At the DFT (r2SCAN) level, the (100) surface of RbCaCl3 (space group P4/mbm) (11.1 Å film) shows a VBM depth below vacuum of 7.4 eV. According to vdW-DF2, Au2Cs3Br(110) surface (space group P4/mmm, #123) (11.9 Å film) has a VBM depth below vacuum of 4.5 eV. According to HISS, a slab model of the (101) surface of CdO (cadmium(II) oxide) (about 10 Å thick) has a VBM depth below vacuum of 7.1 eV. According to AM05, ordered Mg0.5Hg0.25Zn0.25Te(11-20) surface (space group P3m1, #156) (4.5 Å film) has a VBM depth below vacuum of 5.6 eV. At the r2SCAN+rVV10 level, the (001) surface of MnBiSe2Br (space group Pnma) (12.7 Å film) (remark: not the ground state) shows a VBM depth below vacuum of 4.6 eV. According to hybrid DFT (HSE06), the (100) surface of RbLiSe (space group P4/nmm) (6.8 Å film) has a VBM depth below vacuum of 4.6 eV. At the rVV10 level, a freestanding sheet of CdCa2I6 (space group C2/m, #12) (2 layers) shows a VBM depth below vacuum of 6.6 eV. According to DFT (PBEsol), ordered Cs0.5Rb0.5LaO2(11-20) surface (space group P-6m2, #187) (7.4 Å film) has a VBM depth below vacuum of 2.8 eV. At the hybrid DFT (HSE06) level, the (010) surface of RbCaBrI2 (space group P21/m) (9.2 Å film) shows a VBM depth below vacuum of 6.5 eV. At the vdW-DF3-opt1 level, ordered PbS0.2Te0.8(11-20) surface (space group R-3m, #166) (9.0 Å film) shows a VBM depth below vacuum of 4.9 eV. According to rVV10, a freestanding sheet of ordered MoS1.5Te0.5 (space group C2/m, #12) (2 layers) has a VBM depth below vacuum of 6.0 eV. According to hybrid DFT (HSE06), a freestanding sheet of V2NiF12 (space group P-1, #2) (2 layers) has a VBM depth below vacuum of 10.0 eV.